DFT results

formula  symmetry  case  method  remark  result  observed
Al2GaAs3  -  (100) thin film, approximately 8 Å thick, {110} in cubic notation, with phosphorus replacing the outermost arsenic  DFT-r2SCAN  -  ionization potential 5.68 eV  -
Ti6V3WSi6  P312  -  DFT-r2SCAN  doubtful: the average over energy may be far from the value at the Fermi level itself, and can even change the other way  density of states within about 0.4 eV of the Fermi level 0.626 states/eV per atom  -
galena (PbS)  Fm-3m  (110) surface, 10.6 Å film  DFT-PBE  -  ionization potential 4.34 eV  PbS (Fm-3m): ionisation energy = 5 eV (photoemission threshold)
monoclinic Sn3S4Se2  Cm  isolated sheet, 1 layer thick  HSE06@PBE  doubtful  electron affinity 4.88 eV  -